Zn2KCsAs2 (P-3m1); PBEsol; volume per atom: 28 A^3/atom
Ni2Co2Fe3Mn (Amm2), at p = 15 GPa; PBEsol; DOS within ~0.2 eV of EF: 1.131 states/eV per atom; electron spin polarization in an energy window around EF: 20.51 %; maximum local spin moment: 2.113 μ_B
Heusler Ru2TiSi, uniaxially strained by +0.5% along [110]; PET-OMat-S (machine-learned potential); volume per atom: 14 A^3/atom
platinum(IV) sulfide (R-3m), at p = 2 GPa; HSE06+D3; computed band gap: 1.8 eV [experiment: PtS2 (P-3m1) at ambient pressure: band gap = 0.95 eV]
KHCl2 (R-3m); RPA@r2SCAN; relative energy vs. the P21/m polymorph: 30.44 meV per atom
TaNi2ScO6 (R3); PBEsol; computed band gap: 1.0 eV
PbGeAs2 (I-42d); HSE12; volume per atom: 26 A^3/atom
NaLiGaSbS4 (P2/m); PBEsol; computed smallest valence-to-conduction band gap at the same k-point: 0.986 eV
Fe4PbAs10O22 (P-1); HISS (remark: not the ground state); maximum local spin moment: 4.272 μ_B
Ni2Pd2CoFe5 (P4/mmm), ε_biax = +2% in the (001) plane; HSE06 (remark: doubtful: it relaxed to a cell whose proportions differ from the given one's by over 8%); DOS within ~0.2 eV of EF: 0.288 states/eV per atom; electron spin polarization in an energy window around EF: -23.00 %; maximum local spin moment: 3.604 μ_B; energy difference ΔE with respect to the unstrained lattice: 6.480 meV per atom; mean in-plane stress σ∥ (positive = tensile): 1.318 GPa
MgAgSc2 (Cmcm); LDA (VWN); DOS within ~0.2 eV of EF: 0.995 states/eV per atom
Ga3Te2Se2 (C2/m); r2SCAN; volume per atom: 24 A^3/atom
zirconium (Fm-3m); PBEsol+SOC; DOS within ~0.4 eV of EF: 1.428 states/eV per atom
Cu3Pd5 (P63/mcm); LDA; DOS within ~0.4 eV of EF: 1.203 states/eV per atom
NbCsCl3 (P63/mmc); LDA (remark: doubtful: it includes the strain energy of another functional's geometry); formation enthalpy: -1.6 eV per atom
TaBa2O4 (I4/mmm), uniaxially strained by +1.6% along [001]; HSE12s; computed band gap: 0.0 eV
Al3Rh4Ir2Ge3 (Pmmm); PBEsol; volume per atom: 14 A^3/atom
In3GaSe4 (R3m), +2% biaxial strain in the (0001) plane; HSE06+D3; computed band gap: 0.8 eV
PtIrPd6 (P4/mmm); HSEsol; computed band gap: 0.0 eV
In4Pt3IrSr2 (P-4m2); LDA (remark: doubtful: it includes the strain energy of another functional's geometry); formation enthalpy: -0.6 eV per atom
Sc4ZrFe5 (P4/mmm); HSE06; DOS within ~0.2 eV of EF: 0.556 states/eV per atom; electron spin polarization in an energy window around EF: -14.68 %; maximum local spin moment: 3.114 μ_B
V2Ti2CN3 (Cmmm), uniaxially strained by +1.2% along [001]; r2SCAN; distance from titanium to the furthest atom in its first coordination sphere: 2.106 Å; average transverse strain: -0.260 %
ZnCd6 (R-3); HSE12s (remark: without LO-TO splitting); highest-frequency Γ mode without LO–TO splitting: 132 cm-1
Sn2Cs4Cl4IBr3 (Amm2); MACE-MPA-0 (machine-learned potential) (remark: without LO-TO splitting); highest-frequency Γ mode without LO–TO splitting: 278 cm-1
Sr2GeO2Se2 (C2/m); PBEsol (remark: doubtful); me*: 0.24 m_e
MoTi3 (Cmcm); LAK (remark: doubtful: it includes the strain energy of another functional's geometry); formation enthalpy: 0.0 eV per atom
CoMn3Nb2 (R-3m); PBEsol; computed band gap: 0.0 eV
CuRu9Fe2 (P4/mmm), ε_biax = -0.75% in the (001) plane; r2SCAN (remark: doubtful); net spin moment: 0.0 Bohr magnetons per atom
TaSn2MnO8 (Imm2); AM05; net spin moment: 0.3 Bohr magnetons per atom
AgAuC4P4 (P2/c); r2SCAN (remark: doubtful: it includes the strain energy of another functional's geometry); formation enthalpy: 1.3 eV per atom
PdAu2In2 (P-3m1); PET-OMat-S (machine-learned potential); lowest q = 0 optical phonon frequency ν_opt (minus sign if imaginary): 38.88 cm-1
SbInO3 (Cm); DSH (remark: doubtful: the result may have an error that comes from the set-up or the analysis); threshold energy for strong absorption (10 per micrometer): 6.535 eV; reflectivity at 589 nm: 9.302 %; refractive index n (λ = 589 nm): 1.878; refractive index n (λ = 193 nm): 2.687; optical extinction coefficient at a wavelength of 193 nm: 0.028